Calculated properties

barium copper selenide BaCuSe2, (001) film, about 9 Å thick (on the ordered crystal's own axes)
functional: hybrid DFT (HSE06)
computed energy gap: 0.00 eV